{"compound": "rhombohedral CdSbO3", "space_group": "R3", "method": "DD-RSH-CAM with spin-orbit coupling", "calculated excess of the least direct gap over the band gap by DD-RSH-CAM [eV]": 0.78}
{"compound": "rhombohedral SbSiTe3", "space_group": "R-3", "method": "DD-RSH-CAM with spin-orbit coupling", "calculated excess of the least direct gap over the band gap by DD-RSH-CAM [eV]": 0.00}
{"compound": "PbGeO3", "space_group": "R-3", "method": "DD-RSH-CAM with spin-orbit coupling", "calculated excess of the least direct gap over the band gap by DD-RSH-CAM [eV]": 0.30}
{"compound": "monoclinic ThTa2O7", "space_group": "C2/m", "method": "DD-RSH-CAM with spin-orbit coupling", "calculated excess of the least direct gap over the band gap by DD-RSH-CAM [eV]": 0.00}
{"compound": "In6TeO12", "space_group": "R-3", "method": "DD-RSH-CAM with spin-orbit coupling", "calculated excess of the least direct gap over the band gap by DD-RSH-CAM [eV]": 0.00}
{"compound": "YbCl2", "space_group": "Pbca", "method": "DD-RSH-CAM with spin-orbit coupling", "calculated excess of the least direct gap over the band gap by DD-RSH-CAM [eV]": 0.00}
{"compound": "corundum-type indium oxide", "method": "DD-RSH-CAM with spin-orbit coupling", "calculated excess of the least direct gap over the band gap by DD-RSH-CAM [eV]": 0.00}
{"compound": "monoclinic Ca3PbTi4O12", "space_group": "Pm", "method": "DD-RSH-CAM with spin-orbit coupling", "calculated excess of the least direct gap over the band gap by DD-RSH-CAM [eV]": 0.05}